compound, space group, system, method, remark, vacuum work function [eV]
trigonal Ru2Co3Ni, #156, "(11-20) surface plane, thickness t = 6.5 Å", HSEsol, doubtful, 4.46